formula & case & functional & remark & Si 2p core-level shift with respect to the mean binding energy in the silicon interior [eV] \\
\hline
nitrided SiO2/Si(001) & Si atom (bonded to 1 H at 1.46 Å and 3 O at 1.63 Å; 5.8 Å into the amorphous SiO2 from the interface) in a stack & HSE06 ΔSCF & atoms' shifts narrowly missed their lab check; one small model of the interface; the frozen core made Si's shifts 12% too large in test molecules; includes this model's interface dipole & 3.46 \\